| compound | system | theory | remark | bond length Ru-H [Å] | shortest bond length Ru-Ru [Å] | longest bond length Ru-Ru [Å] |
|---|---|---|---|---|---|---|
| Ru(0001), with a quarter layer of O in hcp hollows (2×2) | surface Ru atom (bonded to H and 9 Ru; 1.2 Å below the adsorbate-free surface's top heavy atom; one of 3 alike) beside intact adsorbed GaEt3, coverage 0.99 per nm² | r²SCAN+rVV10 | at best metastable, as a reacted form is lower | 2.01 | 2.57 | 2.71 |